r²SCAN+rVV10 gives the reaction O-Co(iPr-amd)* + NH3 → O-Co(NH2)* + HiPr-amd (co-reactant's ligand exchange; following O-H* + Co(iPr-amd)2 → O-Co(iPr-amd)* + HiPr-amd; the grafted Co is bonded to one O and one OH of the surface; iPr-amd = N,N'-diisopropylacetamidinato) on hydroxylated α-cristobalite SiO<sub>2</sub>(101) with 4.9 single silanols per nm² (1.63 nm² cell) (remark: the reference surface isn't in its lowest form; the reference surface relaxed to a lower form) a net Bader charge of the reacting Co atom at the saddle point of 1.28 e and a net Bader charge of the reacting H atom at the saddle point of 0.52 e.